First-principles data

Crystal	Symmetry	Case	Theory	Remark	Gallium-69 contact hyperfine constant [MHz]	Dipolar hyperfine coupling T(⁶⁹Ga) (A∥ = A_iso + 2T) [MHz]
wurtzite gallium mononitride	-	Sc–Fe defect pair (Sc_Ga–Fe_Ga), charge 0, spin 5/2, about C1 symmetry, nucleus: Ga with 4 N at 1.94 to 1.95 Å, 3.21 Å from the atom with the most spin	PBEsol on HSE06 geometries	the isotropic part lacks core polarization	10.7	1.26
β-gallium sesquioxide	#12	S–S defect pair (S_O–S_O), charge +1, spin 1/2, on the O site with 3 Ga at a mean 1.91 Å and the O site with 3 Ga at a mean 1.91 Å, about Ci symmetry, nucleus: Ga with 5 O at 1.93 to 2.09 Å and 1 S at 2.36 Å, 2.36 Å from the atom with the most spin, mean of 2 alike	HSE	this charge is never the stable one; the isotropic part lacks core polarization	199	15.8